DFT results

crystal, symmetry, system, theory, remark, result
M-phase (P21/c) ZrO2 (110) film with 16 layers of metal ions and vacuum on both sides, -, no adsorbates, one-shot HSE06 on r2SCAN+rVV10 orbitals and geometries, not checked against measurements, specific surface energy (mean of both faces) 1.37 J m⁻²; energy measured from that of the bulk P21/c monoclinic structure 206.5 meV per cation
gas-phase electron-impact dissociative ionization e + SnF2I → SnF2⁺ + I + 2e, -, -, B2GP-PLYP-D3(BJ)//ωB97X-D3(BJ), not checked against measurements, minimum energy thermochemically required for the reaction at 0 K 11.65 eV
low quartz (silica), -, "vacancy–C complex (VSi–CSi), C1-symmetric defect with net charge -4", r2SCAN, the structure may be metastable in r2SCAN, length of the shortest C–O bond at the defect center 1.202 angstrom; total spin magnetic moment 0 Bohr magnetons
amorphous In-Ga-Zn oxide (In:Ga:Zn = 2:1:2), -, "O atom (bonded to 1 In, 1 Ga and 1 Zn; to 1 In, 1 Ga and 2 Zn without the defect; 2.84 Å from the defect) at an O vacancy (charge +2; the missing O was bonded to 1 In, 1 Ga and 1 Zn; nearest metals Zn at 2.3 Å, Ga at 2.7 Å, In at 3.0 Å, In at 3.1 Å and Ga at 3.4 Å)", r2SCAN, "not checked against measurements; a learned potential made the glass; without the cell's charged background, about 0.2 eV higher per unit of positive charge; with the core hole its sign may differ", initial-state O 1s core-level shift (CLS) from the mean O binding energy in the defect-free film -0.23 eV; initial-state O 1s core-level binding energy shift relative to the same atom in the defect-free structure -0.07 eV
"reaction in which HF2⁻ cleaves the Ti–N bond of Ti(OH)3-NH2, a model fragment of an oxidised titanium nitride surface, in an aqueous medium", -, "3 additional explicit H₂O, etchant at 1 mol L⁻¹, path starting with binding of the new group at the metal center", LC-ωPBE-D3(BJ)/SMD//B3LYP-D4, "this method missed its lab check; the change with temperature is unreliable; the metal has fewer neighbors than in many solids, so may react far more easily than its film; the metal may hold too few waters; ωB97M-V's barriers on metals are below measured ones", lg(k/s⁻¹) per bond from Eyring theory at 80 °C and c(etchant) = 1 mol/L 8.9
amorphous HfO2 surface bearing 6.7 OH groups per nm², -, "reaction O-[C5H13O2Si]* + MoO2Cl2 → O-MoO2Cl* + [C5H13O2Si]Cl* at a full inhibitor layer of trimethoxy(propyl)silane (bound by Si(nPr)(OMe)3 + H* → SiC5H13O2* + CH4O; 2.5 per nm²), less one molecule per cell,, at a gas pressure of 10 Pa, in a 1.19 nm² simulation cell", transition-state theory on optB88-vdW//r2SCAN+rVV10, "not checked against measurements; one patch of a glass that a learned potential made; the product can fall back, so it assumes a further step that takes 1 s; with estimated vibrations", "base-10 logarithm of the per-site net rate in s⁻¹ at 250 °C, assuming no competing reactions -8.2; base-10 logarithm of the per-site net rate in s⁻¹ at 400 °C, assuming no competing reactions -7.9; base-10 logarithm of the per-site net rate in s⁻¹ at 550 °C, assuming no competing reactions -8.9"
reaction AlO(OH)(g) → Al(OH)(g) + O(g), -, -, PBE0-D3(BJ)//ωB97X-D3(BJ), not checked against measurements, bond dissociation energy at 0 K 4.16 eV
"PtSe2 on ZrS2 (antiparallel heterobilayer, AbC BaC stacking)", -, "bottom-up stacking notation, uppercase anions, strained into a commensurate 1×1 cell", rev-vdW-DF2 with spin-orbit coupling, "not checked against measurements; rough, as the gap is nearly or fully closed", calculated bandgap 0.09 eV
β-gallium oxide, "C2/m, no. 12", "C interstitial defect (C_{i}), spin-polarized, total moment 1 μB at charge state -1 and 0 μB at charge state -2", r2SCAN, "such barriers missed their lab check, and real ones can be far lower", "ΔE_b for electron capture, q = -1 (classical, from potential energy curves along the configuration coordinate) 0.25 eV; nonradiative electron capture barrier in the Marcus approximation, charge state -1 before capture 0.24 eV"
"rearranged form of amorphous Al2O3 with F, after adsorbing 5.4 HF per nm²", -, "removal of one surface atom as AlF3(g), 1.11 nm² cell", HSE06//r2SCAN+rVV10, "not checked against measurements; a rebuilt layer, which a real surface needn't reach; an upper bound; one patch of a glass that a learned potential made", "E_rem, lowest value among the sites found, any ligands sourced from the surface 2.96 eV"
hcp Ru(0001) / 2 atomic planes of bcc Ta(110) / hcp Ru(0001) junction, -, "layers named in order from the bottom, domain matching 11:9:11 in surface cells, strain within 0.1%, close-packed rows offset in azimuth by 5° then 5° relative to the preceding layer", r2SCAN, this method missed its lab check; an idealized interface, adhesion energy per unit area between the Ta and the upper Ru 5.47 J m⁻²
gaseous Ti(OtBu)3⁺, -, "singlet, cation of: tris(tert-butoxo)titanium", ωB97X-D3(BJ), -, Ti–O interatomic distance (central atom to ligand) 1.727 angstrom; O–Ti–O valence angle 115 °
gas-phase dissociative ionization e⁻ + Ni(EtCp)H → NiH + EtCp⁺ + 2 e⁻, -, -, r2SCAN-D4//ωB97X-D3(BJ), not checked against measurements; a ground state's spin is unsure, minimum energy thermochemically required for the reaction at 0 K 10.80 eV
4H-silicon carbide, -, "Si-site Cd (CdSi), 4H, hexagonal Si site, charge state -2", r2SCAN + T-matrix, not checked against measurements; the defect's scattering is probably a little low; a weak resonance can come from the cell's size, resonance frequency for phonon scattering 4.0 THz
reaction C2H6* → 2 CH3* on N-terminated ε-TaN(10-11), -, -, r2SCAN+rVV10//rev-vdW-DF2, not checked against measurements, "reaction energy relative to isolated adsorbed species, without coadsorbate interactions -0.90 eV"
otherwise clean Si0.5Ge0.5(001)-(2×1) coherently strained to Si (−2.0% strain), -, "reaction BH* → B* + H* (decomposition of an adsorbed fragment; the group's H moves to a surface Ge atom that is bonded to its site) bridging neighbouring atoms of two dimers in one row (Si and Si), A = 2.36 nm² per surface cell", transition-state theory on RPBE//r2SCAN+rVV10, r2SCAN+rVV10 missed its lab check on barriers; one random arrangement of the alloy; the reference surface relaxed to a lower form; the surface rearranged as it relaxed, log10 of the rate constant in s⁻¹ at 400 °C -0.6; log10 of the rate constant in s⁻¹ at 600 °C 2.7; log10 of the rate constant in s⁻¹ at 800 °C 4.7; log10 of the rate constant in s⁻¹ at 1000 °C 6.1